Calculated properties

- CuMn2(PO4)3 (space group P-1): r2SCAN+U isochoric specific heat capacity (298 K) 0.639 J g⁻¹ K⁻¹